compound, case, functional, remark, energy relative to the polar orthorhombic Pca2_1 film [meV per formula unit]
antipolar orthorhombic (Pbca) ZrO2, "clamped to the polar phase's (011) plane at +2% biaxial strain, in its own lowest orientation", PBEsol, not checked against measurements, -0.6
"Hf₀.₅Zr₀.₅O₂ in the tetragonal P42/nmc structure with Sr replacing 3.12% of the cations, charge-balanced by vacancies on 1.56% of the O sites", "film constrained in plane to the (111) net of the polar phase, biaxially strained by 0%, own lowest-energy orientation, alloy modeled by one Zr₁₆Hf₁₅SrO₆₃ SQS", PBEsol, the same calculation in r2SCAN+rVV10 missed its lab check, 36.2
Ce-doped monoclinic HfO₂ (P21/c) with 6.25% of cation sites substituted, "film constrained in plane to the (001) net of the polar phase, biaxially strained by +3%, own lowest-energy orientation, alloy modeled by one Hf₃₀Ce₂O₆₄ SQS", PBEsol, not checked against measurements, -110.6
monoclinic P21/c Hf₀.₅Zr₀.₅O₂ with 12.5% cation-site Gd doping and 3.12% of O sites vacant for charge compensation, "film constrained in plane to the (001) net of the polar phase, biaxially strained by -2%, own lowest-energy orientation, alloy modeled by one Hf₁₄Zr₁₄Gd₄O₆₂ SQS", PBEsol, not checked against measurements, -9.4